compound; system; method; remark; net Mo growth per cycle (100 °C) [atoms/nm²]; net Si growth per cycle (100 °C) [atoms/nm²]; net Mo growth per cycle (200 °C) [atoms/nm²]; net Si growth per cycle (200 °C) [atoms/nm²]
thermal ALD of MoSi2 on Mo/Si-terminated tetragonal MoSi2(110) from MoH2Cp2, then SiH4; doses: 10 Pa for 2 s then 100 Pa for 10 s, with 5 s purges; a mean-field microkinetic model on r2SCAN+rVV10//rev-vdW-DF2 (worse than guessing on published processes); "this model missed its lab check; the precursor already loosens a ligand as it lands; the model has no sink for the precursor's carbon, so any that stays limits growth; no growth of MoSi2, with solid SiC favoured; that may be false, as this functional puts deposition too far uphill"; 0.00; 0.00; 0.00; 0.00
three-pulse thermal ALD process for Mo₅Si₃ with MoBr₄ first, SiH₄ second and H₂ third on Si-terminated Mo₅Si₃(110); doses: 10 Pa for 2 s then 100 Pa for 10 s then 100 Pa for 10 s, with 5 s purges; a mean-field microkinetic model on RPBE//rev-vdW-DF2 (worse than guessing on published processes); "this model missed its lab check; growth from the precursor alone may be false; some by-products' volatility is assumed; no growth of Mo5Si3; that may be false, as this functional puts deposition too far uphill"; 0.00; 0.00; 0.00; 0.00